Simulation summary

1. Si(111), with one F on each top Si atom, etch step (*Si)3Si• + CH3Cl(g) → (*Si)3SiCl + CH3(g) (the dangling bond taking Cl from CH3Cl), 1.15 nm² cell: transition-state theory on r2SCAN+rVV10 (remark: this method missed its lab check on barriers; semilocal DFT tends to lower or remove radicals' barriers) log10 of the rate per empty site in s⁻¹ for gas-phase reactant at 1 Torr crossing the barrier at 25 °C 4.6, log10 of the rate per empty site in s⁻¹ for gas-phase reactant at 1 Torr crossing the barrier at 250 °C 4.0, log10 of the rate per empty site in s⁻¹ for gas-phase reactant at 1 Torr crossing the barrier at 600 °C 3.9, log10 of the rate constant (s⁻¹) from the adsorbed state at 25 °C 9.5, log10 of the rate constant (s⁻¹) from the adsorbed state at 250 °C 10.9, log10 of the rate constant (s⁻¹) from the adsorbed state at 600 °C 11.6
2. a free-standing (10-10) film of 4 cation layers cut from wurtzite (P63mc) ZnO, bare: one-shot HSE06 on r2SCAN+rVV10 orbitals and geometries (remark: this method missed its lab check; the k-mesh can miss a band edge) ionisation potential from the bulk valence band maximum averaged over the two faces 7.38 eV
3. transformation of HF plus Si(SiH3)2(OSiH3)2 into SiF(SiH3)(OSiH3)2 plus SiH4 under aqueous conditions, undissociated molecules at 1 mol/L in pure water, no explicit solvent: DLPNO-CCSD(T)/CBS//B3LYP-D4 plus ωB97M-V/SMD solvation (remark: checked against only a few measurements; the continuum hydrates HF too weakly) Gibbs free energy of reaction at 25 °C -158.7 kJ mol⁻¹
4. clean Mo(110) surface, reaction EtOH → C2H5O* + H* (by C-H scission; EtOH = ethanol), 1.12 nm² cell: RPBE//r2SCAN+rVV10 (remark: not checked against measurements) ΔE, separated reactants → adsorbed products -0.38 eV